Computed values

TiNb7Ga24 (P4/mmm), (001) surface by r2SCAN => surface energy 1.5 J/m2
Tl2CdGeTe4 (I-42m), (310) surface by r2SCAN+rVV10 => surface energy 0.4 J/m2
Na15Pb4 (I-43d), (110) surface by r2SCAN => surface energy 0.3 J/m2
Sr8PbCu7F32 (No. 71) by r2SCAN+U (remark: the magnetic order is undecided) => net magnetic moment 0.0 μB/atom
PdW7Se16 (No. 1) by r2SCAN+rVV10 => density 8.74 g/cm³, energy above competing phases 100 meV/atom, cohesive energy 4.91 eV/atom
Rb2TiSi6O15 (No. 9) by r2SCAN => net magnetic moment 0.0 μB/atom
Ca2Ga3 (Fdd2), (331) surface by r2SCAN => surface energy 0.8 J/m2
LaMg2PN4 (I-42m) by r2SCAN => density 4.65 g/cm³, energy above competing phases 21 meV/atom, cohesive energy 4.94 eV/atom
Sb2Te2S (No. 62) by r2SCAN+rVV10 => density 5.90 g/cm³, energy above competing phases 44 meV/atom, cohesive energy 2.88 eV/atom
Mg2HgSe3 (Cmc21), neutral Se vacancy by r2SCAN+rVV10 => change of the net moment by a vacancy 0.00 μB
MgO (Fm-3m), O vacancy by the study of a defect (r2SCAN, against HSE06's band edges) => mid-gap formation energy of an O vacancy at the oxygen-poor limit 0.78 eV
V5Si4 (No. 92) by PBEsol => formation energy -0.5 eV/atom
BaNb2O6 (Pmma), (001) surface by r2SCAN (remark: perhaps lowered by a distortion) => surface energy 0.8 J/m2
CuAlGeS4 (I-4) by r2SCAN+rVV10 => volume 20 Å³/atom
fergusonite GdNbO4 by r2SCAN => elongation of the equilibrium shape 1.07, flatness of the equilibrium shape 1.359, share of the equilibrium shape on its main form of face 29 %, mean surface energy of the equilibrium shape 1.05 J/m², formation energy of a 5 nm particle -3.303 eV per atom, sphericity of the equilibrium shape 0.91
Zr4MnCu (No. 124) by r2SCAN => shear modulus 10 GPa, Young's modulus 30 GPa